At the RPBE ΔSCF on r²SCAN+rVV10 geometries level, a surface Ir atom (bonded to 9 Ir, and to 2 C of the adsorbate; 0.2 Å above the adsorbate-free surface's top heavy atom) beside intact adsorbed Ir(acac)3 on bare Ir(111) (coverage 0.63 per nm²) (remark: its lab check passed, but had no case like this) shows an EB(Ir 4f7/2) (EF = 0, calibrated to one experimental line) of 60.70 eV and an Ir 4f7/2 binding energy shift relative to the substrate peak of -0.11 eV.